First-principles data

clean 2×1-reconstructed Si(001) surface, band of the bend of CH bonded to three Si (mixed with the scissor of AsH2 bonded to Si; 3 modes per cell) at the reacting site after the step AsH3(g) → AsH2* + H* (at the two atoms of one dimer (bare Si and bare C)), 2.4 nm² supercell | r2SCAN+rVV10 (remark: the product may have lower forms) | intensity-weighted average harmonic wavenumber: 959 cm⁻¹ | ν̃_harm with H replaced by ²H: 718 cm⁻¹
α-cristobalite SiO2(101) with 4.9 single silanols per nm², band of the bend of OH bonded to Hf and Si (one mode per cell) at the reacting site after the step O-Hf(OMe)3* + H2O → O-Hf(OH)(OMe)2* + MeOH (earlier: Hf(OMe)4 monomer binds at O-H and loses OMe as MeOH), 1.6 nm² cell | rev-vdW-DF2 (remark: such values missed their lab check in r2SCAN+rVV10; the product may have lower forms) | ω_harm: 969 cm⁻¹
MgO (space group Fm-3m), B on Mg's site next to Li on Mg's site, charge 0, Cs symmetry, local vibrational mode: the 3rd highest of 4, mostly of atoms other than the defect's B and Li | PBEsol at r2SCAN's lattice (remark: its lab check passed, but had no case like this) | harmonic vibrational wavenumber: 833 cm⁻¹
GaN(10-10), with one NH2 on each top Ga and one H on each top N, band of the antisymmetric C-H stretch of CH3 bonded to Si (6 modes per cell) at the reacting site after the step N-H* + SiMe3(NMe2) → N-SiMe3* + HNMe2, 1.0 nm² cell | r2SCAN+rVV10 (remark: the product may have lower forms) | intensity-weighted average harmonic wavenumber: 3093 cm⁻¹ | fundamental frequency in the Morse oscillator model: 2966 cm⁻¹ | ν̃_harm with H replaced by ²H: 2287 cm⁻¹
a-InGaZnO4 surface at a coverage of 6.9 OH/nm², gain peak (mostly the O-H stretch of hydrogen-bonded OH bonded to Ga and In; the lower in wavenumber of 2 such) in the infrared difference spectrum (after less before, reacting groups only, field normal to the surface, 20 cm-1 line width) of the step O-H* + MoO2Cl2 → O-MoO2Cl* + HCl, 1.2 nm² supercell | r2SCAN+rVV10 (remark: such values missed their lab check in r2SCAN+rVV10; one small patch, and a learned potential made the glass; the product may have lower forms) | ω_harm: 3275 cm⁻¹
adsorbate-free Mo(110), band of the skeletal bend at CH bonded to two C and three Mo (mixed with the symmetric Mo-C stretch of CH bonded to two C and three Mo; the 4th highest in wavenumber of 5 such; one mode per cell) at the reacting site after the step Pt(MeCp)Me3 → Pt(MeCp)Me2* + Me*, 1.1 nm² supercell | r2SCAN+rVV10 (remark: such values missed their lab check in r2SCAN+rVV10; other bonds also changed, which the equation doesn't show; the product may have lower forms) | ω_harm: 365 cm⁻¹ | ν̃_harm with H replaced by ²H: 334 cm⁻¹
OH/H-terminated AlN(10-10) (one OH on each surface Al, one H on each surface N), gain peak (mostly the antisymmetric C-H stretch of CH3 bonded to Si) in the infrared difference spectrum (after less before, reacting groups only, field normal to the surface, 20 cm-1 line width) of the step O-H* + SiMe3(NMe2) → O-SiMe3* + HNMe2, 0.9 nm² supercell | r2SCAN+rVV10 (remark: the product may have lower forms) | ω_harm: 3083 cm⁻¹
α-Al2O3, N–C defect pair (N_{O}–C_{O}), charge +2, C1 symmetry, local vibrational mode: the highest of 2, shared by the defect's C and N | DFT (r2SCAN) (remark: its lab check passed, but had no case like this) | harmonic vibrational wavenumber: 1120 cm⁻¹ | localised-mode wavenumber in the harmonic approximation for ¹⁵N rather than ¹⁴N on the defect's N site: 1105 cm⁻¹ | harmonic frequency with ¹³C substituted for ¹²C at the defect C atom: 1097 cm⁻¹